compound	system	method	remark	log10 of the reaction probability per collision from the gas (300 °C, if the layer doesn't block it)
the reaction Si2H6* → 2 SiH3* on Ru(0001) precovered with 1.9 acac per nm²	1.59 nm² cell, acac: acetylacetonate	harmonic transition-state theory on RPBE//rev-vdW-DF2	the barrier may be too high, as the path starts above the reactants' lowest state; an earlier saddle may be higher	0.0
the reaction Ir(C2H4)2(Cp)* → Ir(C2H4)2* + (Cp)* on Ir(111) precovered with 7.4 O per nm²	1.61 nm² cell	harmonic transition-state theory on optB88-vdW//rev-vdW-DF2	the same calculation in rev-vdW-DF2 missed its lab check on clean surfaces' barriers; the barrier may be far too high, as the path may not begin at the reactant's lowest pose; any barrier to entering the layer is left out; DFT didn't follow the whole path; may be too fast, as any rise to the separated fragments isn't counted	-5.7
elementary step HCOOH* → CHOH* + O* on CO-covered Mo(321) with 9.0 preadsorbed CO per nm²	slab cell with a surface area of 1.11 nm²	harmonic transition-state theory on RPBE//rev-vdW-DF2	the layer has a lower arrangement that the search missed; the barrier may be too high, as the path starts above the reactants' lowest state; the layer rearranges into a higher form than its reference, and a lower one may exist; the search may have missed a lower arrangement of the layer; any barrier to entering the layer is left out	-7.2
Al(CH3)3* to Al(CH3)2* + CH3* conversion on an acac-precovered Rh(111) surface (1.9 acac per nm²)	1.57 nm² cell, acac: acetylacetonate	harmonic transition-state theory on rev-vdW-DF2	this method missed its lab check on clean surfaces' barriers; may be too fast, as any rise to the separated fragments isn't counted	0.0